Computed values

Task: estimate the SevenNet-l3i5 (machine-learned potential) result for NbTa2PAs2 [Pm].
Answer: E_form -0.35 eV/atom

Q: What does PBE give for SnGe5Se2Te4 [Cm] (-2% uniaxial strain along [001])?
A: The maximum first-shell bond length around tin is 3.351 angstrom and the mean strain normal to the load axis is 0.044 %.